First-principles data

HSE06+D3(BJ) gives Cl4 La1 Se4 Th1 (space group C2, monoclinic) an average DOS within approximately ±0.4 eV of the Fermi level of 0.086 states/eV per atom and a maximum zone-centre vibrational frequency of the computational cell of 323.1 cm⁻¹.

r2SCAN gives Cd1 Pb3 S6 Sn2 (space group Pm, monoclinic) (at a pressure of 1.5 GPa) a volume per atom of 24.6 Å³/atom.